r2SCAN + a Boltzmann size-effect model gives MoB (I41/amd) (averaged over orientations, single crystal with fully diffuse surfaces) (remark: not checked against measurements; its bulk resistivity comes from a calculation that missed its lab check) a resistivity at 295 K for a film thickness of 5 nm of 23.8 uOhm cm, a resistivity at 295 K for a film thickness of 10 nm of 18.6 uOhm cm, a resistivity at 295 K for a film thickness of 20 nm of 15.9 uOhm cm and a resistivity at 295 K for a film thickness of 50 nm of 14.4 uOhm cm.